(001)-oriented rock-salt ScS surface, t_film = 12.9 Å; PBE; DOS near E_F (about ±0.2 eV) 0.516 states/eV per atom
(10-10)-oriented RhCo surface [P6_3/mmc], t_film = 6.8 Å; WC; DOS near E_F (about ±0.2 eV) 1.423 states/eV per atom; spin polarisation of the electronic states near the Fermi level -17.44 %; maximum local spin moment 1.864 μ_B